Simulation summary

Formula, System, Functional, Remark, Slab energy in excess of the bulk crystal divided by the total area of both surfaces [J m-2], Relative energy with the bulk monoclinic (P21/c) phase set to zero [meV per cation]
polar o-phase (Pca21) Hf0.5Zr0.5O2 (011) film with 8 layers of metal ions and vacuum on both sides, "P ∥ c, alternating Hf/Zr planes, unpassivated", PBEsol on r2SCAN+rVV10 geometries, not checked against measurements; includes the effect of the field from its faces' net charge; it may have no barrier to the lower form; only metastable, 1.652, 538.3